Computed values

Ba4RhO6 in I4/mmm, #139
functional: HSE06
remark: doubtful: the run may have ended in a false, metastable or unconverged electronic or spin state
average DOS within approximately ±0.4 eV of the Fermi level: 0.287 states/eV per atom

ZrTiCo2Ni12 in I4/mmm
functional: r2SCAN
average DOS within approximately ±0.4 eV of the Fermi level: 0.824 states/eV per atom
near-EF spin polarization: -67.96 %
Hill shear modulus: 84.56 GPa
polycrystalline Young's modulus (Hill): 222.6 GPa
maximum zone-centre vibrational frequency of the computational cell: 277.5 1/cm
maximum atom-resolved spin moment: 2.183 μB

AgAl4 in I4/mmm, #139
functional: vdW-DF2
remark: doubtful
average DOS within approximately ±0.4 eV of the Fermi level: 0.371 states/eV per atom

ScCoNiGa in F-43m, #216, point defect Hf(Sc), 1 in 8
functional: PBEsol
average DOS within approximately ±0.4 eV of the Fermi level: 0.663 states/eV per atom
near-EF spin polarization: 1.52 %
maximum atom-resolved spin moment: 0.534 μB

SrCu7O12 in Im-3, Ni substituting for Cu (4-fold site), 1 in 14
functional: PBEsol
average DOS within approximately ±0.4 eV of the Fermi level: 0.608 states/eV per atom
near-EF spin polarization: -8.54 %
net magnetic moment of the simulation cell (spin only): 1.259 μB
maximum atom-resolved spin moment: 0.704 μB

Ta2PdS6 in C2/m, #12, vanadium atom occupying a tantalum lattice site, 25% V
functional: HSE06+D3(BJ)
remark: doubtful: the average over energy may be far from the value at the Fermi level itself, and can even change the other way
average DOS within approximately ±0.4 eV of the Fermi level: 0.070 states/eV per atom

VPt12Pd3 in P4/mmm, Fe substituting for Pt (site 2 of 5), 4.17% Fe
functional: r2SCAN
remark: doubtful
average DOS within approximately ±0.4 eV of the Fermi level: 1.139 states/eV per atom

TaPd6Zn in P4/mmm, #123, point defect Pd(Ta)⁰, 32-atom cell
functional: r2SCAN
average DOS within approximately ±0.4 eV of the Fermi level: 0.689 states/eV per atom

Co7Al in Fm-3m, #225, point defect Ir(Co) (next to 12 Co), 1 in 28
functional: HSE06
average DOS within approximately ±0.4 eV of the Fermi level: 0.334 states/eV per atom
near-EF spin polarization: -16.68 %
net magnetic moment of the simulation cell (spin only): 44.25 μB
maximum atom-resolved spin moment: 1.777 μB

FeGa5 in I4/mcm, In substituting for Ga (2-fold site), 1 in 20
functional: HSE06
average DOS within approximately ±0.4 eV of the Fermi level: 0.296 states/eV per atom

Pd2InSb in P-6m2, Sn substituting for In, 1 in 8
functional: r²SCAN+SOC
average DOS within approximately ±0.4 eV of the Fermi level: 0.467 states/eV per atom

Ba2AuSn3 in Fmmm, Al substituting for Sn (site 1 of 2), 1 in 12
functional: r²SCAN+SOC
average DOS within approximately ±0.4 eV of the Fermi level: 0.367 states/eV per atom